First-principles data

compound & case & theory & remark & initial-state O 1s binding-energy shift (relative to its element's mean in the defect-free film) [eV] & initial-state O 1s binding-energy shift (relative to the same atom without the defect) [eV] \\
\hline
amorphous ternary oxide containing indium and zinc in a mole ratio of 5 to 1 & O atom (bonded to 4 In; 3.29 Å from the defect) at interstitial H (charge -1; as a hydroxyl; nearest metals In at 2.5 Å, In at 2.5 Å, In at 2.6 Å, In at 2.9 Å and In at 2.9 Å) & r2SCAN & not checked against measurements; a learned potential made the glass; the structure isn't a minimum in HSE06; it may ionize in a larger cell; metals trap two of the electrons, and in HSE06 such forms are almost never as stable as charge +1; includes a lasting rearrangement of the glass; without the cell's charged background, about 0.2 eV higher per unit of positive charge; with the core hole its sign may differ & 0.60 & 0.00 \\